Calculated properties

neutral Li atom interacting with a neutral Sb atom in vacuum, pair energy minus the sum of the isolated-atom energies, lowest state found
functional: scalar-relativistic MP2
remark: not checked against measurements
pair interaction energy at an interatomic distance of 1.4 Å: 8.232 eV
pair interaction energy at an interatomic distance of 1.5 Å: 5.997 eV
pair interaction energy at an interatomic distance of 1.6 Å: 4.222 eV
pair interaction energy at an interatomic distance of 1.8 Å: 1.605 eV
pair interaction energy at an interatomic distance of 2 Å: 0.087 eV
pair interaction energy at an interatomic distance of 2.2 Å: -0.822 eV

aqueous cleavage of the Zn-O bond of Zn(OH)(H2O)2-OSn(OH)3 (a cluster model of an oxide of In, Ga, Zn or Sn, such as IGZO or ITO) by water, hydrolysis pathway, in pure water, 3 extra water molecules treated explicitly
functional: ωB97M-V/SMD//B3LYP-D4
remark: this method missed its lab check; includes the metal's uptake of water; the metal may hold too few waters; forms with a further bridge, which can be much lower, were left out
ΔG_RC relative to isolated reactants (T = 25 °C): -68.7 kJ mol⁻¹
free energy change from the separate reactants to the Zn-O bond-breaking transition state at 25 °C: -44.4 kJ mol⁻¹
relative free energy of the product complex (PC) at 25 °C, with the sum of the isolated reactants set to zero: -59.2 kJ mol⁻¹